Simulation summary

a-InGaZnO<sub>4</sub> (cooling rate 270 K/ps), Ga atom (bonded to 4 O and 1 H; to 4 O without the defect; 1.79 Å from the defect) at an O vacancy holding two H (charge 0; as two H on metals; the missing O was bonded to 2 In and 2 Zn; nearest metals Zn at 1.8 Å, Zn at 2.0 Å, In at 2.2 Å, Ga at 3.4 Å and Ga at 3.5 Å) by LAK on r2SCAN geometries (remark: such values missed their lab check; a learned potential made the glass; includes a lasting rearrangement of the glass) -> C_Q(⁷¹Ga) 14.9 MHz